Relaxed structures from a DFT study of Ge on Si's site at the C core of the Frank partial of vacancy type in SiC (P63mc)

They can include metastable forms and reference structures, such as a clean host or a free molecule. Learned potentials proposed many of the starting structures, and made any amorphous part.

The defect in the dipole's cell (C360GeSi359, charge +1, net moment 1 μB), relaxed in r2SCAN:
720
Lattice="15.9459 -19.0004 0.0069 16.0182 19.0004 0.1043 0 0 12.3107" pbc="T T T"
Si 19.472 -8.433 0.049
C 21.251 -8.995 0.051
C 14.197 -6.488 0.051
C 19.481 -6.546 0.072
Si 15.984 -5.93 0.069
Si 21.236 -5.865 0.075
C 16.033 -4.059 0.106
C 21.254 -3.999 0.095
C 10.714 -3.711 0.07
Si 17.798 -3.438 0.111
Si 12.555 -3.341 0.105
C 8.989 2.867 0.119
Si 21.249 3.991 0.147
C 10.689 5.607 0.116
Si 7.114 5.755 0.064
C 16.011 5.93 0.124
C 21.275 5.852 0.106
Si 12.461 6.378 0.119
Si 17.772 6.572 0.116
C 7.125 7.657 0.063
C 12.468 8.254 0.097
C 17.768 8.464 0.091
Si 10.66 8.684 0.086
Si 15.991 9.079 0.091
C 10.663 10.564 0.065
C 17.876 -1.565 0.151
C 12.697 -1.514 0.189
Si 10.995 -0.876 0.247
Si 16.139 -0.936 0.163
Si 21.36 -0.913 0.152
C 16.129 0.929 0.194
Si 14.396 1.551 0.208
Si 19.542 1.552 0.224
C 14.296 3.409 0.163
C 19.493 3.422 0.157
Si 10.74 3.754 0.153
Si 16.036 4.058 0.154
C 11.047 0.913 0.292
C 21.277 0.916 0.305
Si 9.24 1.04 0.395
Ge 6.307 0.26 1.196
C 25.256 0.461 1.345
C 8.002 -3.327 1.399
C 2.616 -2.91 1.443
Si 4.437 -2.32 1.419
C 4.405 -0.382 1.357
Si 0.774 0.325 1.426
C 16.777 -16.752 1.469
C 18.613 -14.197 1.519
C 13.231 -14.036 1.5
Si 15.028 -13.486 1.512
Si 20.399 -13.509 1.546
C 15.04 -11.569 1.542
C 9.73 -11.098 1.518
Si 13.284 -10.822 1.536
C 7.945 -8.387 1.5
Si 11.515 -8.149 1.538
C 6.165 -5.676 1.475
Si 7.972 -5.236 1.458
Si 24.228 -1.103 1.539
C 30.885 -0.306 1.537
Si 27.182 0.532 1.478
C 6.338 2.37 1.482
Si 2.654 2.883 1.47
C 20.399 -11.584 1.573
Si 18.604 -10.993 1.561
C 18.597 -9.095 1.581
C 13.266 -8.93 1.555
C 23.924 -8.747 1.6
Si 16.829 -8.456 1.577
Si 22.117 -8.304 1.596
C 16.845 -6.567 1.605
C 22.118 -6.437 1.611
C 11.522 -6.266 1.557
Si 18.611 -5.936 1.615
Si 13.342 -5.834 1.592
Si 23.865 -5.71 1.601
C 18.648 -4.064 1.643
C 13.401 -3.984 1.64
C 23.844 -3.891 1.598
Si 20.398 -3.404 1.643
Si 9.82 -3.025 1.613
Si 25.497 -2.976 1.592
C 29.107 -2.933 1.566
C 27.363 2.522 1.562
Si 29.183 3.028 1.574
Si 8.039 3.33 1.631
Si 23.877 3.801 1.577
C 8.03 5.228 1.617
C 23.932 5.648 1.588
Si 25.753 6.004 1.601
Si 9.779 6.105 1.646
Si 20.415 6.508 1.643
C 9.797 7.984 1.628
Si 7.981 8.378 1.605
C 15.123 8.423 1.634
C 20.417 8.391 1.621
Si 23.993 8.722 1.607
Si 13.33 8.943 1.631
Si 18.655 9.077 1.625
C 13.319 10.841 1.607
C 18.64 10.976 1.606
Si 11.51 11.299 1.601
Si 22.201 11.412 1.601
Si 16.855 11.631 1.603
C 11.495 13.214 1.589
C 16.837 13.553 1.582
Si 13.215 14.088 1.58
Si 18.631 14.168 1.575
Si 14.966 16.754 1.554
Si 15.187 -3.419 1.651
C 15.281 -1.554 1.7
C 20.493 -1.544 1.684
Si 13.559 -0.917 1.727
Si 18.735 -0.937 1.695
Si 16.963 1.563 1.733
C 11.681 3.32 1.704
C 16.897 3.439 1.696
C 22.092 3.36 1.691
Si 13.415 3.992 1.697
Si 18.643 4.056 1.691
C 13.372 5.841 1.663
C 18.641 5.932 1.658
Si 15.128 6.538 1.658
C 9.948 -1.189 1.817
C 13.571 0.925 1.756
C 18.698 0.928 1.752
Si 11.837 1.509 1.807
Si 22.168 1.515 1.883
C 8.777 -0.117 2.069
C 7.339 -0.587 2.607
Si 24.477 1.276 2.831
Si 7.182 -2.534 2.897
Si 3.533 0.308 2.929
C 14.037 -16.691 3.004
Si 15.866 -16.095 3.014
C 15.91 -14.171 3.047
Si 12.38 -13.296 3.044
Si 8.848 -7.854 3.039
C 8.835 -5.953 3.016
Si 5.31 -4.953 3.006
C 5.344 -3.003 2.965
C 1.7 -0.325 2.96
C 28.056 -0.269 3.04
C 3.579 2.24 3.001
Si 5.387 2.934 3.034
Si 17.707 -13.552 3.062
C 17.715 -11.635 3.093
C 12.382 -11.383 3.07
Si 15.94 -10.968 3.087
Si 21.262 -10.881 3.122
Si 10.636 -10.57 3.06
C 15.935 -9.073 3.109
C 21.251 -8.995 3.129
C 10.601 -8.677 3.071
Si 14.179 -8.366 3.101
Si 19.472 -8.433 3.127
Si 24.798 -8.039 3.14
C 14.197 -6.488 3.129
C 19.481 -6.546 3.15
C 24.799 -6.17 3.138
Si 15.984 -5.93 3.147
Si 10.664 -5.578 3.096
Si 26.52 -5.268 3.134
C 10.712 -3.71 3.149
Si 22.992 -3.316 3.136
C 26.492 -3.338 3.128
Si 28.155 -2.333 3.1
C 23.156 -1.42 3.11
Si 29.953 0.357 3.073
C 24.697 3.094 3.094
Si 26.541 3.326 3.111
C 5.376 4.884 3.082
C 26.6 5.249 3.135
Si 7.114 5.754 3.144
Si 23.074 6.33 3.139
C 7.125 7.657 3.142
C 23.076 8.205 3.145
C 10.663 10.564 3.143
C 21.303 10.846 3.143
C 15.973 10.981 3.147
Si 14.173 11.553 3.142
Si 19.537 11.584 3.141
C 14.145 13.494 3.122
C 19.527 13.506 3.118
Si 15.925 14.186 3.118
C 15.898 16.116 3.096
Si 17.718 16.748 3.085
Si 21.236 -5.865 3.153
C 16.033 -4.059 3.184
C 21.254 -3.999 3.173
Si 17.798 -3.438 3.189
Si 12.554 -3.341 3.183
C 17.876 -1.565 3.229
Si 16.138 -0.935 3.24
Si 21.361 -0.913 3.229
C 8.991 2.869 3.194
C 14.295 3.41 3.24
C 19.493 3.422 3.235
Si 10.74 3.754 3.231
Si 21.249 3.991 3.225
Si 16.036 4.058 3.231
C 10.689 5.607 3.193
C 16.011 5.93 3.201
C 21.275 5.852 3.184
Si 12.461 6.378 3.197
Si 17.772 6.572 3.193
C 12.468 8.254 3.174
C 17.768 8.464 3.168
Si 10.66 8.684 3.164
Si 21.32 8.955 3.155
Si 15.991 9.079 3.169
C 12.696 -1.513 3.268
Si 10.992 -0.873 3.326
C 16.128 0.93 3.272
Si 14.396 1.551 3.286
Si 19.542 1.552 3.301
C 11.049 0.915 3.371
C 21.277 0.916 3.383
Si 9.241 1.043 3.478
Si 6.333 0.248 4.302
C 4.488 -0.355 4.425
C 25.256 0.461 4.423
C 16.776 -16.751 4.547
Si 7.971 -5.235 4.537
C 8 -3.328 4.48
C 2.626 -2.9 4.521
Si 4.452 -2.309 4.494
Si 0.774 0.325 4.506
Si 2.654 2.883 4.548
C 18.613 -14.197 4.598
C 13.23 -14.036 4.577
Si 15.028 -13.486 4.59
Si 20.398 -13.509 4.627
C 15.04 -11.569 4.62
C 9.73 -11.098 4.595
Si 18.604 -10.993 4.64
Si 13.284 -10.822 4.614
C 13.266 -8.929 4.632
C 7.944 -8.387 4.577
Si 11.515 -8.149 4.616
C 11.522 -6.265 4.635
C 6.164 -5.676 4.553
C 29.107 -2.933 4.644
Si 24.228 -1.103 4.617
C 30.885 -0.306 4.616
Si 27.182 0.532 4.556
C 6.345 2.291 4.552
C 27.363 2.522 4.64
Si 14.966 16.755 4.632
C 20.398 -11.584 4.652
C 18.597 -9.095 4.659
C 23.924 -8.747 4.678
Si 16.829 -8.456 4.655
Si 22.118 -8.304 4.674
C 16.845 -6.567 4.682
C 22.118 -6.437 4.688
Si 18.611 -5.937 4.692
Si 13.342 -5.834 4.67
Si 23.865 -5.71 4.678
C 18.648 -4.064 4.721
C 13.401 -3.983 4.718
C 23.844 -3.891 4.676
Si 15.187 -3.419 4.729
Si 20.399 -3.404 4.72
Si 9.817 -3.021 4.691
Si 25.497 -2.976 4.67
Si 29.183 3.028 4.652
Si 8.035 3.315 4.707
Si 23.877 3.801 4.655
C 8.027 5.219 4.695
C 23.932 5.648 4.666
C 13.372 5.842 4.741
C 18.641 5.932 4.736
Si 25.753 6.004 4.678
Si 9.778 6.102 4.724
Si 15.128 6.538 4.736
Si 20.415 6.509 4.721
C 9.796 7.982 4.705
Si 7.981 8.377 4.683
C 15.123 8.423 4.712
C 20.417 8.391 4.699
Si 23.993 8.722 4.685
Si 13.33 8.943 4.709
Si 18.655 9.077 4.703
C 13.319 10.842 4.685
C 18.641 10.976 4.684
Si 11.51 11.299 4.679
Si 22.201 11.412 4.679
Si 16.857 11.633 4.681
C 11.495 13.214 4.667
C 16.84 13.556 4.66
Si 13.215 14.088 4.658
Si 18.636 14.172 4.653
C 15.281 -1.554 4.777
C 20.493 -1.544 4.762
Si 13.558 -0.916 4.804
Si 18.735 -0.937 4.772
C 13.572 0.926 4.835
C 18.698 0.928 4.83
Si 16.963 1.563 4.81
C 11.681 3.321 4.782
C 16.897 3.439 4.774
C 22.092 3.36 4.768
Si 13.416 3.993 4.774
Si 18.643 4.056 4.769
C 9.941 -1.183 4.894
Si 11.839 1.51 4.886
Si 22.168 1.515 4.961
C 8.768 -0.096 5.141
C 7.303 -0.568 5.656
Si 24.477 1.276 5.909
C 5.345 -3.002 6.043
Si 7.178 -2.523 5.971
C 1.714 -0.323 6.033
Si 3.554 0.311 5.998
C 14.037 -16.691 6.082
Si 15.866 -16.095 6.092
C 15.91 -14.171 6.125
Si 17.707 -13.553 6.14
Si 12.379 -13.296 6.121
C 12.382 -11.383 6.148
Si 10.636 -10.57 6.137
C 10.6 -8.677 6.148
Si 8.848 -7.854 6.117
C 8.835 -5.953 6.094
Si 5.311 -4.952 6.084
C 28.056 -0.269 6.118
C 3.582 2.24 6.077
Si 5.394 2.916 6.103
C 17.715 -11.635 6.171
Si 15.94 -10.968 6.165
Si 21.262 -10.881 6.199
C 15.935 -9.073 6.186
C 21.252 -8.995 6.207
Si 14.179 -8.366 6.179
Si 19.473 -8.433 6.204
Si 24.798 -8.04 6.218
C 14.198 -6.488 6.206
C 19.481 -6.546 6.228
C 24.8 -6.17 6.216
Si 15.984 -5.93 6.224
Si 21.236 -5.865 6.23
Si 10.663 -5.577 6.173
Si 26.52 -5.268 6.212
C 10.711 -3.708 6.226
Si 22.992 -3.316 6.214
C 26.492 -3.338 6.206
Si 28.155 -2.333 6.178
C 23.156 -1.42 6.188
Si 29.953 0.357 6.151
C 24.697 3.094 6.172
Si 26.541 3.326 6.189
C 5.38 4.874 6.156
C 26.6 5.249 6.213
Si 7.114 5.751 6.221
Si 23.074 6.33 6.216
C 7.126 7.654 6.219
C 23.076 8.205 6.222
C 17.768 8.464 6.246
Si 10.66 8.684 6.242
Si 21.32 8.955 6.233
Si 15.992 9.079 6.246
C 10.663 10.563 6.22
C 21.303 10.847 6.22
C 15.974 10.982 6.224
Si 14.174 11.553 6.22
Si 19.537 11.585 6.218
C 14.146 13.495 6.2
C 19.527 13.508 6.196
Si 15.926 14.188 6.195
C 15.901 16.118 6.173
Si 17.723 16.751 6.162
C 16.033 -4.059 6.261
C 21.254 -3.999 6.25
Si 17.798 -3.438 6.266
Si 12.554 -3.34 6.261
C 17.876 -1.565 6.307
C 12.694 -1.512 6.345
Si 16.139 -0.935 6.318
Si 21.361 -0.913 6.307
C 16.129 0.93 6.349
C 8.991 2.869 6.273
C 14.296 3.41 6.318
C 19.493 3.422 6.312
Si 10.74 3.754 6.309
Si 21.249 3.991 6.303
Si 16.036 4.058 6.309
C 10.689 5.607 6.271
C 16.011 5.93 6.279
C 21.275 5.852 6.262
Si 12.461 6.378 6.275
Si 17.772 6.572 6.271
C 12.468 8.254 6.252
Si 10.989 -0.872 6.402
C 11.05 0.916 6.449
Si 14.397 1.552 6.363
Si 19.542 1.552 6.379
C 21.277 0.916 6.461
Si 9.241 1.043 6.552
Si 6.331 0.248 7.372
C 4.488 -0.355 7.504
C 25.256 0.462 7.501
C 16.778 -16.751 7.624
C 6.165 -5.675 7.63
Si 7.971 -5.233 7.614
C 7.999 -3.323 7.554
C 2.626 -2.9 7.599
Si 4.453 -2.309 7.572
Si 0.782 0.326 7.581
Si 27.182 0.532 7.633
C 6.346 2.289 7.631
Si 2.656 2.882 7.625
C 18.614 -14.198 7.675
C 13.23 -14.036 7.655
Si 15.027 -13.486 7.668
Si 20.401 -13.514 7.702
C 15.04 -11.568 7.698
C 20.4 -11.587 7.729
C 9.73 -11.098 7.673
Si 18.605 -10.994 7.717
Si 13.284 -10.822 7.691
C 18.598 -9.096 7.736
C 13.266 -8.929 7.71
Si 16.829 -8.456 7.733
C 7.944 -8.387 7.655
Si 11.515 -8.149 7.693
C 11.522 -6.265 7.712
Si 13.343 -5.834 7.747
Si 25.497 -2.976 7.747
C 29.108 -2.933 7.721
Si 24.228 -1.103 7.694
C 30.889 -0.305 7.692
C 27.363 2.522 7.717
Si 29.183 3.028 7.73
Si 23.877 3.801 7.732
C 23.932 5.648 7.743
C 11.495 13.214 7.744
C 16.84 13.557 7.738
Si 13.216 14.088 7.736
Si 18.636 14.173 7.731
Si 14.968 16.755 7.709
C 23.924 -8.747 7.756
Si 22.118 -8.304 7.751
C 16.845 -6.567 7.76
C 22.118 -6.437 7.766
Si 18.611 -5.937 7.77
Si 23.865 -5.71 7.756
C 18.648 -4.064 7.799
C 13.401 -3.983 7.795
C 23.844 -3.89 7.753
Si 15.187 -3.419 7.806
Si 20.399 -3.404 7.798
Si 9.816 -3.021 7.768
C 20.493 -1.544 7.84
Si 8.035 3.315 7.785
C 22.092 3.36 7.846
Si 18.644 4.056 7.847
C 8.027 5.219 7.773
C 13.372 5.842 7.818
C 18.641 5.932 7.814
Si 25.753 6.004 7.756
Si 9.778 6.101 7.801
Si 15.128 6.538 7.814
Si 20.415 6.509 7.799
C 9.796 7.982 7.783
Si 7.981 8.376 7.76
C 15.123 8.423 7.79
C 20.417 8.391 7.776
Si 23.993 8.722 7.763
Si 13.33 8.943 7.786
Si 18.655 9.077 7.78
C 13.319 10.842 7.763
C 18.641 10.977 7.761
Si 11.51 11.299 7.757
Si 22.201 11.412 7.756
Si 16.857 11.634 7.759
C 15.282 -1.554 7.854
Si 13.559 -0.916 7.88
Si 18.735 -0.937 7.85
C 13.574 0.926 7.912
C 18.699 0.928 7.908
Si 16.963 1.563 7.888
C 11.682 3.321 7.86
C 16.897 3.439 7.852
Si 13.416 3.993 7.852
C 9.939 -1.183 7.973
Si 11.841 1.51 7.961
Si 22.168 1.515 8.038
C 8.766 -0.101 8.216
C 7.302 -0.568 8.724
Si 7.179 -2.524 9.047
Si 24.477 1.276 8.987
C 5.345 -3.002 9.121
C 1.714 -0.323 9.111
Si 3.554 0.31 9.076
C 14.037 -16.69 9.159
Si 15.867 -16.095 9.168
C 15.91 -14.171 9.202
Si 17.707 -13.553 9.217
Si 12.379 -13.296 9.199
C 17.715 -11.635 9.248
C 12.382 -11.383 9.225
Si 15.94 -10.968 9.242
Si 10.636 -10.57 9.215
C 10.601 -8.678 9.225
Si 8.848 -7.854 9.193
C 8.836 -5.954 9.169
Si 10.664 -5.578 9.25
Si 5.311 -4.952 9.162
C 28.056 -0.269 9.194
Si 29.953 0.357 9.227
C 3.582 2.24 9.155
Si 5.395 2.917 9.18
C 24.697 3.094 9.25
C 5.38 4.874 9.233
Si 17.723 16.751 9.239
Si 21.262 -10.881 9.275
C 15.935 -9.073 9.264
C 21.252 -8.995 9.284
Si 14.179 -8.366 9.256
Si 19.473 -8.433 9.282
Si 24.798 -8.04 9.296
C 14.197 -6.488 9.284
C 19.481 -6.546 9.305
C 24.8 -6.17 9.294
Si 15.984 -5.93 9.302
Si 21.236 -5.865 9.308
Si 26.52 -5.268 9.289
C 16.033 -4.059 9.339
C 21.254 -3.999 9.328
C 10.713 -3.71 9.302
Si 17.798 -3.438 9.344
Si 12.555 -3.341 9.337
Si 22.992 -3.316 9.292
C 26.492 -3.338 9.283
Si 28.155 -2.333 9.255
C 23.156 -1.42 9.266
Si 26.541 3.326 9.266
C 26.6 5.249 9.29
C 10.689 5.607 9.349
Si 7.114 5.751 9.298
C 21.275 5.852 9.339
Si 23.074 6.33 9.294
Si 17.772 6.572 9.349
C 7.126 7.654 9.297
C 23.076 8.205 9.3
C 12.468 8.254 9.33
C 17.768 8.464 9.324
Si 10.66 8.684 9.319
Si 21.32 8.955 9.311
Si 15.992 9.079 9.324
C 10.663 10.563 9.298
C 21.303 10.847 9.298
C 15.974 10.982 9.302
Si 14.174 11.553 9.297
Si 19.537 11.585 9.296
C 14.146 13.495 9.278
C 19.528 13.508 9.274
Si 15.927 14.188 9.273
C 15.901 16.118 9.251
C 17.876 -1.565 9.384
C 12.697 -1.513 9.421
Si 16.139 -0.935 9.395
Si 21.36 -0.913 9.385
C 16.129 0.93 9.427
Si 14.397 1.551 9.441
C 8.991 2.87 9.351
C 14.296 3.41 9.396
C 19.493 3.422 9.39
Si 10.741 3.755 9.386
Si 21.249 3.991 9.38
Si 16.036 4.058 9.387
C 16.011 5.93 9.357
Si 12.461 6.378 9.352
Si 10.995 -0.873 9.477
C 11.052 0.915 9.524
C 21.277 0.916 9.538
Si 19.542 1.552 9.457
Si 9.246 1.046 9.624
Si 6.327 0.25 10.442
C 8.004 -3.333 10.628
C 4.487 -0.355 10.587
C 25.256 0.461 10.578
C 16.777 -16.751 10.701
C 13.231 -14.036 10.733
Si 15.028 -13.486 10.745
C 7.945 -8.387 10.732
C 6.165 -5.676 10.708
Si 7.973 -5.238 10.689
C 2.626 -2.9 10.677
Si 4.453 -2.309 10.651
Si 0.774 0.326 10.656
Si 27.182 0.532 10.711
C 6.345 2.291 10.711
Si 2.655 2.883 10.702
C 18.613 -14.198 10.752
Si 20.398 -13.508 10.776
C 15.04 -11.569 10.775
C 20.398 -11.583 10.804
C 9.73 -11.098 10.75
Si 18.604 -10.992 10.794
Si 13.284 -10.822 10.769
C 18.597 -9.095 10.814
C 13.266 -8.93 10.788
C 23.924 -8.747 10.833
Si 16.829 -8.456 10.81
Si 22.118 -8.304 10.828
Si 11.515 -8.149 10.771
C 16.845 -6.567 10.837
C 22.118 -6.437 10.844
C 11.522 -6.266 10.789
Si 18.611 -5.936 10.847
Si 13.343 -5.834 10.825
Si 23.865 -5.71 10.833
C 23.844 -3.891 10.831
Si 9.821 -3.026 10.844
Si 25.497 -2.976 10.825
C 29.107 -2.933 10.798
Si 24.228 -1.103 10.772
C 30.885 -0.305 10.768
C 27.363 2.522 10.795
Si 29.183 3.028 10.807
Si 23.877 3.801 10.81
C 23.932 5.648 10.821
Si 25.753 6.004 10.834
Si 7.981 8.377 10.838
Si 23.993 8.722 10.84
C 13.319 10.842 10.84
C 18.641 10.977 10.839
Si 11.51 11.3 10.834
Si 22.201 11.412 10.834
Si 16.857 11.633 10.836
C 11.495 13.214 10.822
C 16.84 13.556 10.815
Si 13.215 14.088 10.813
Si 18.636 14.172 10.809
Si 14.966 16.755 10.786
C 18.648 -4.064 10.876
C 13.401 -3.984 10.872
Si 15.188 -3.419 10.884
Si 20.398 -3.404 10.876
C 15.282 -1.554 10.932
C 20.493 -1.544 10.917
Si 18.735 -0.937 10.928
Si 8.035 3.315 10.863
C 11.681 3.321 10.938
C 16.897 3.439 10.929
C 22.092 3.36 10.924
Si 13.416 3.992 10.93
Si 18.643 4.056 10.924
C 8.027 5.219 10.85
C 13.372 5.841 10.896
C 18.641 5.932 10.891
Si 9.778 6.101 10.879
Si 15.128 6.538 10.891
Si 20.415 6.509 10.876
C 9.796 7.982 10.861
C 15.123 8.423 10.867
C 20.417 8.391 10.854
Si 13.33 8.943 10.864
Si 18.655 9.077 10.858
C 9.951 -1.188 11.046
Si 13.559 -0.917 10.959
C 13.572 0.925 10.99
C 18.698 0.928 10.986
Si 11.839 1.509 11.039
Si 16.963 1.563 10.966
Si 22.168 1.515 11.116
C 8.779 -0.117 11.282
C 7.341 -0.605 11.74
Si 7.185 -2.538 12.119
Si 24.478 1.276 12.065
C 14.037 -16.691 12.237
Si 15.867 -16.095 12.246
C 8.836 -5.954 12.248
Si 5.311 -4.953 12.24
C 5.345 -2.999 12.2
C 1.699 -0.324 12.183
Si 3.532 0.308 12.15
C 3.58 2.24 12.234
C 15.91 -14.171 12.279
Si 17.707 -13.552 12.295
Si 12.38 -13.296 12.276
C 17.715 -11.635 12.326
C 12.383 -11.383 12.303
Si 15.94 -10.968 12.32
Si 10.636 -10.57 12.293
C 15.935 -9.073 12.342
C 10.601 -8.677 12.303
Si 14.179 -8.366 12.334
Si 8.848 -7.854 12.271
Si 10.664 -5.579 12.329
Si 28.155 -2.333 12.333
C 23.156 -1.42 12.343
C 28.056 -0.269 12.272
Si 29.953 0.357 12.305
Si 5.389 2.936 12.254
C 24.697 3.094 12.327
Si 26.541 3.326 12.344
C 5.375 4.886 12.306
C 15.898 16.117 12.328
Si 17.718 16.748 12.316
Si 21.262 -10.881 12.353
Si 24.798 -8.039 12.373
C 24.799 -6.17 12.371
Si 26.52 -5.268 12.367
Si 22.992 -3.316 12.369
C 26.492 -3.338 12.361
C 26.6 5.249 12.368
Si 23.074 6.33 12.372
C 23.076 8.205 12.378
Si 21.32 8.955 12.388
C 21.303 10.846 12.376
C 15.973 10.981 12.379
Si 14.173 11.553 12.375
Si 19.537 11.585 12.374
C 14.145 13.494 12.355
C 19.527 13.507 12.352
Si 15.925 14.187 12.35
